We ran PBEsol on a cluster of 5 Cu atoms on the bare TiN(100) surface (most favorable adsorption geometry found, cluster unreacted with the surface) (remark: the same calculation in r2SCAN+rVV10 missed its lab check) and found that its energy released per atom when isolated adatoms aggregate into the cluster (positive if exothermic) is 1.07 eV, its energy required to detach a single atom from the cluster onto the bare surface as an isolated adatom is 1.76 eV, its formation energy per metal atom (reference: bulk metal) is 1.09 eV, its cluster binding energy per atom with respect to atoms in vacuum (> 0 if bound) is 2.99 eV and its reaction energy for dissociation into adsorbed fragments of 3 and 2 atoms is 2.00 eV.
We ran PBEsol on interstitial La in monoclinic ZrO2 (space group P21/c) (in the lowest form on its migration path) (remark: a rival form or path lies close; not checked against measurements) and found that its min eig(Pij), elastic dipole tensor, q = +3, EF − E_VBM = 0 (positive for expansion) is 26.6 eV, its elastic dipole P_mid (intermediate eigenvalue, positive for outward expansion of the crystal), charge +3, EF = VBM is 30.9 eV and its maximum eigenvalue of the elastic dipole tensor Pij for q = +3 and EF = E_VBM (positive = expansive) is 45.9 eV.
We ran r2SCAN on an O atom (bonded to 2 In and 1 Zn; 2.97 Å from the defect) at an O vacancy (charge 0; the missing O was bonded to 1 Ga and 3 Zn; nearest metals Zn at 1.7 Å, Zn at 1.8 Å, Ga at 1.8 Å, Zn at 2.6 Å and In at 3.4 Å) in amorphous InGaZnO4 (a-InGaZnO4) (remark: not checked against measurements; a learned potential made the glass; with the core hole its sign may differ) and found that its ΔEB(O 1s, initial state) with respect to the pristine-film O average is -0.35 eV and its defect-induced initial-state shift in the O 1s binding energy of the same atom is 0.00 eV.
We ran DD-r²SCAN on substitutional N on the O site in bixbyite indium(III) oxide (space group Ia-3, no. 206) (lowest formation energy configuration for each q) (remark: the supercell may bias an open shell's anisotropy; not checked against measurements) and found that its minimum dE_f/dε over defect orientations for biaxial tensile strain in the (001) plane, charge state 0 is -50 meV/%, its largest (most positive or least negative) strain derivative of the formation energy among defect orientations, (001) biaxial tension, q = 0 is -6 meV/%, its strain sensitivity of the defect formation energy under [110] uniaxial tensile stress, signed minimum over orientations (q = 0) is -33 meV/% and its highest slope of formation energy vs. tensile strain among defect orientations, uniaxial stress along [110], charge 0 is 3 meV/%.
When a surface N atom (bonded to Ta, and to 2 Si of the adsorbate; 1.3 Å above the adsorbate-free surface's top heavy atom) beside reacted trisilylamine (split into SiH2 (on N and Ta), 3 × H (on Ta) and H4NSi2 (on N and Ta)) on distorted, bare (100) slab of cubic TaN (adsorbed at a surface density of 0.65 × 10¹⁴ per cm²) is calculated with RPBE ΔSCF on r²SCAN+rVV10 geometries (remark: its lab check passed, but had no case like this; the thin slab distorts; the surface is metastable, as it has a lower form; the slab is probably too thin, so it may be 0.4 eV off; other products may be lower), the BE(N 1s) relative to the Fermi edge with single-line experimental calibration is 396.68 eV and the ΔBE(N 1s) vs. the substrate peak is -1.77 eV.
When interstitial C in the subsurface of Al/Sc-terminated Al3Sc(111) (most stable subsurface site at depths of 2.15 to 4.3 Å, 1.1 C per nm²) is calculated with rev-vdW-DF2 (remark: this method missed its lab check on pure metals; run without spin, though it may be magnetic), the absorption energy E_abs (C from gaseous CH4 minus 2 H2, negative values exothermic) is 1.62 eV and the energy with respect to surface-adsorbed C is -0.23 eV.
When an In atom (neighbours O at 2.08, 2.09, 2.16, 2.18 and 2.45 Å; nearest metal Ga at 3.08 Å; 5.64 Å from the defect) at an O vacancy (charge +1; the missing O was bonded to 1 In, 1 Ga and 1 Zn; nearest metals In at 2.3 Å, Zn at 2.3 Å, Ga at 2.6 Å, Zn at 3.2 Å and Ga at 3.6 Å) in amorphous InGaZnO_x (In/Ga/Zn molar ratio 1/3/2) is calculated with HSE06 on r²SCAN geometries (remark: not checked against measurements; a learned potential made the glass; it may ionize in a larger cell; this method's Ga and In couplings were 30 to 70% too small in two measured radicals; the isotropic part lacks core polarization; this form is never the stable one in HSE06), the Fermi contact term for ¹¹⁵In is 101 MHz, the smallest-magnitude principal value of the ¹¹⁵In hyperfine tensor is 101 MHz, the principal ¹¹⁵In hyperfine coupling constant of intermediate magnitude is 101 MHz and the largest-magnitude principal value of the ¹¹⁵In hyperfine tensor is 102 MHz.
We ran r²SCAN ΔSCF on r²SCAN+rVV10 geometries on a surface Hf atom (bonded to 6 O, and to F of the adsorbate; 0.8 Å below the adsorbate-free surface's top heavy atom) beside reacted ClF3 (split into ClF (on O) and 2 × F (on Hf)) on clean m-HfO2(-111) (adsorbed at a surface density of 0.76 × 10¹⁴ per cm²) (remark: its lab check passed, but had no case like this; its calibration, in a metal, may not carry over; other products may be lower; less sure for a transition metal in a compound) and found that its Hf 4f7/2 XPS binding energy referred to the vacuum level of the surface before adsorption and calibrated to a single measured peak is 21.51 eV.
We ran transition-state theory on ωB97M-V//r²SCAN+rVV10 with a CCSD(T) cluster correction on the reaction Si2H6(g) + H* → SiH3* + SiH4(g) (exchange with a surface group; the molecule's Si atom gives one of its own H atoms to the leaving group, and takes the surface's) at a surface Si atom on H-terminated Si0.75Ge0.25(001)-(2×1) at the in-plane lattice parameter of Si (−1.0% strain) (lateral cell area of 2.36 nm²) (remark: not checked against measurements; one random arrangement of the alloy) and found that its lg(k/s⁻¹), adsorbed state → TS, at 800 °C is 3.2 and its lg(k/s⁻¹), adsorbed state → TS, at 1000 °C is 4.7.
When hexagonal WNiP2 (space group P63/mmc, no. 194) (structure optimized with r2SCAN) is calculated with PBEsol, the ⟨vF⟩ is 5.14 ×10⁵ m/s.
When an extra Cu atom in amorphous Si2N2O (charge +2, mean over cells' lowest sites) is calculated with r2SCAN (remark: this method missed its lab check; a learned potential made the glass; the guest binds to a flaw of the glass in some cells), the shortest Cu–X distance (X = any atom) is 1.94 Å.
We ran HSE06 on the complex formed by interstitial C and substitutional In in diamond cubic silicon (charge 0, spin 1/2, about Cs symmetry, nucleus: C with 3 Si at 1.80 to 1.83 Å, part of the defect and with the most spin) (remark: sensitive to the k-mesh) and found that its Voronoi atomic spin population ρ is 0.557 electrons, its site-projected net spin of s character (PAW sphere) is 0.017 electrons and its Np↑ − Np↓ in the atom's PAW sphere is 0.280 electrons.
When the V_Al–F complex in cubic Ni3Al (trinickel aluminide) (space group Pm-3m, no. 221) is calculated with RPBE on rescaled r²SCAN geometries (remark: not checked against measurements; run without spin, though r2SCAN would give the crystal moments), the log10 of the vacancy concentration per host atom required to trap 50% of the F at 100 °C is -35.5, the log10 of the vacancy concentration per host atom required to trap 50% of the F at 400 °C is -20.8 and the log10 of the vacancy concentration per host atom required to trap 50% of the F at 800 °C is -13.9.
We ran optB88-vdW//rev-vdW-DF2 on CN adlayer on the Si-terminated NiSi2 (111) facet (lateral cell area: 1.15 nm²) (remark: not checked against measurements; the surface itself rearranges; may be far too high, as forms that rebuild the surface were set aside) and found that its mean formation energy per adsorbate at 15.6 per nm², referenced to CH4(g), NH3(g) and H2(g) is 2.80 eV.
When Zr interstitial inside the layer of free-standing monolayer 1T-ZrSe2 is calculated with r²SCAN+rVV10 + SOC (remark: a shallow level, mostly set by the cell's size; depends on the cell's size; such values missed their lab check), the (2+/1+) double donor level above the valence band is 0.30 eV, the (2+/1+) double donor level below the conduction band is 0.39 eV and the position of the +2/+1 defect transition level relative to E_vac is -5.53 eV.
When the recoil ejection of GeH2 from the surface of Si0.5Ge0.5(100)-(2×1), with one H on each dimer atom, then modified (added HCl: 0.8 per nm²) (kick along the outward normal to the group GeH2 as a whole, which has 1 Ge-Si and 1 Ge-Ge bonds to the surface and whose Ge lies 1.76 Å below the highest atom, 1.22 nm² cell at 0 K, one trajectory after a recoil of 5.417 eV) is calculated with r²SCAN molecular dynamics, the pull-back force on GeH2 at 13.99 fs is 2.60 eV/Å, the pull-back force on GeH2 at 31.59 fs is 3.22 eV/Å, the pull-back force on GeH2 at 51.39 fs is 2.91 eV/Å, the pull-back force on GeH2 at 82.85 fs is 1.16 eV/Å and the pull-back force on GeH2 at 142.75 fs is 0.48 eV/Å.